| crystal | symmetry | case | theory | surface energy γ relative to the bulk crystal and gas-phase H2 [J/m^2] |
|---|---|---|---|---|
| ST12 Ge | - | (001) surface plane, 5.3 Å film, hydrogen-capped | PBEsol | 0.481 |
| wurtzite SiGe | P6_3mc | (11-20) surface plane, 7.8 Å film, hydrogen-capped | PET-MAD-S 1.6 (machine-learned potential) | 0.313 |